DFT results

monoclinic HfO2 (space group P21/c), C on O's site next to C on O's site, charge -1, spin 1/2, on the O site with 4 Hf at a mean 2.20 Å and the O site with 3 Hf at a mean 2.08 Å, about C1 symmetry, nucleus: Hf with 5 O at 2.03 to 2.21 Å and 2 C at 2.14 to 2.17 Å, 2.14 Å from the atom with the most spin | DD-PBE0 on HSE06 geometries (remark: hardly checked against measurements for such a metal; the orbital term is left out, and may be large; the isotropic part lacks core polarization) | Hf-177 isotropic HFCC: -7.22 MHz | dipolar ¹⁷⁷Hf hyperfine coupling constant T (A∥ = a_iso + 2T): 1.27 MHz